| compound | space group | case | functional | computed band-gap energy [eV] | measured |
|---|---|---|---|---|---|
| GaY6ScN8 | P3m1 | - | DFT (LDA) | 0.92 | - |
| Al2Mg3S6 | R3 | - | DFT-r2SCAN | 3.65 | - |
| C6H10Cl4N4Pt | P-1 | P = 1 GPa | HSE06+D3 | 3.86 | - |
| Ta2BaO6 | C2/m | - | DD-r²SCANH | 6.68 | Ta2BaO6 (orthorhombic): band gap 4.1 eV |